{"compound": "Bi4O3Se3", "space_group": "C2", "method": "HSE03", "computed E_g [eV]": 0.8}
{"compound": "wurtzite AlN", "space_group": "P6₃mc", "method": "PBE", "computed E_g [eV]": 4.1, "expt.": "band gap = 6.2 eV (wurtzite, 300 K, direct)"}
{"compound": "GaS", "space_group": "P6̄m2", "system": "(0001)-plane biaxial strain: -1.5%", "method": "revPBE+D3(BJ)", "computed E_g [eV]": 1.7, "expt.": "unstrained GaS (β): band gap = 2.5 eV (indirect)"}
{"compound": "CrMn3Zn4", "space_group": "P4/mmm", "method": "PBE", "remark": "not the ground state", "computed E_g [eV]": 0.0}
{"compound": "In₂BiSbSe₃Te₃", "system": "sheet", "method": "r2SCAN", "computed E_g [eV]": 0.8}
{"compound": "NaHV₂O₆", "space_group": "R3", "method": "vdW-DF-C09", "computed E_g [eV]": 2.2}
{"compound": "SnSi₅C₆", "space_group": "R3", "method": "PBEsol0", "computed E_g [eV]": 3.9}
{"compound": "PbZnTe₂", "space_group": "P4̄m2", "system": "fixed CdZnTe₂ cell", "method": "WC", "computed E_g [eV]": 0.0}
{"compound": "In4P3As", "space_group": "Amm2", "method": "GW (G0W0@PBE)", "computed E_g [eV]": 0.6}
{"compound": "MgZnO2", "space_group": "P-4m2", "system": "-2% biaxial strain in the (001) plane", "method": "PBEsol0", "computed E_g [eV]": 4.4, "expt.": "Mg0.5Zn0.5O (alloy): band gap = 4.5 eV (film)"}
{"compound": "NiZn", "space_group": "R3̄m", "method": "PBEsol", "computed E_g [eV]": 0.0}
{"compound": "MgCd₃S₂Se₂", "space_group": "Cm", "system": "(001)-plane biaxial strain: -3%", "method": "r2SCAN", "computed E_g [eV]": 1.5}